Calculated properties

compound, space group, theory, absorption cross section per unit volume of a small sphere in water from 400 to 700 nm [μm²/μm³], absorption cross section per unit volume of a small sphere in water from 700 to 1350 nm [μm²/μm³]
Y4Pd2In5, P2/m, r2SCAN, 20, 5.5